When Nb₃Ru₄Zn in P4/mmm is calculated with r2SCAN, the shear modulus of elasticity is 99 GPa and the modulus of elasticity in tension is 261 GPa.